DFT results

* BeInLa<sub>3</sub>S<sub>7</sub> (space group No. 173): DFT (r2SCAN) density 4.54 g/cc, energy relative to the most stable decomposition products 76 meV per atom, cohesion energy 5.09 eV/atom
* S<sub>2</sub>Tm<sub>3</sub> (space group No. 166): DFT (r2SCAN) density 8.39 g/cc, D(E<sub>F</sub>) 0.54 per eV per atom
* Ca<sub>2</sub>GaNi<sub>16</sub> (space group No. 160): DFT (r2SCAN) density 7.63 g/cc, energy relative to the most stable decomposition products 29 meV per atom, cohesion energy 4.37 eV/atom, D(E<sub>F</sub>) 1.02 per eV per atom
* Bi<sub>3</sub>O<sub>6</sub>Y (space group No. 206): DFT (r2SCAN) density 8.17 g/cc, energy relative to the most stable decomposition products 101 meV per atom, cohesion energy 4.65 eV/atom
* Cd<sub>4</sub>STe<sub>3</sub> (space group No. 215): r²SCAN+rVV10 density 5.61 g/cc, energy relative to the most stable decomposition products 27 meV per atom, cohesion energy 2.55 eV/atom
* SrYIn (space group P63/mmc): DFT (r2SCAN) density 5.02 g/cc, energy relative to the most stable decomposition products 78 meV per atom, cohesion energy 3.18 eV/atom, D(E<sub>F</sub>) 0.18 per eV per atom
* BC<sub>3</sub>Lu<sub>3</sub> (space group No. 63): DFT (r2SCAN) density 9.81 g/cc, energy relative to the most stable decomposition products -43 meV per atom, cohesion energy 6.64 eV/atom, D(E<sub>F</sub>) 0.11 per eV per atom
* Bi3SbS6 (space group P21/m): r²SCAN+D4 density 6.22 g/cc, energy relative to the most stable decomposition products 2 meV per atom
* BLaO<sub>6</sub>W (space group No. 4): DFT (r2SCAN) density 6.18 g/cc, energy relative to the most stable decomposition products 1 meV per atom, cohesion energy 6.79 eV/atom
* Cd<sub>4</sub>HgTe<sub>5</sub> (space group No. 82): r²SCAN+rVV10 density 6.18 g/cc, energy relative to the most stable decomposition products 3 meV per atom, cohesion energy 2.30 eV/atom
* strontium zincate (space group No. 62): r²SCAN+rVV10 density 5.66 g/cc, energy relative to the most stable decomposition products -14 meV per atom, cohesion energy 4.71 eV/atom
* Fe11Ti5O24 (space group P1): r²SCAN+U density 4.93 g/cc, energy relative to the most stable decomposition products 18 meV per atom